First-principles data

PBE predicts that InAl2GaO6 (space group R3) has a ΔE_mix vs. R3 InGa3O6 and R3 InAl3O6 of 0.762 meV per atom.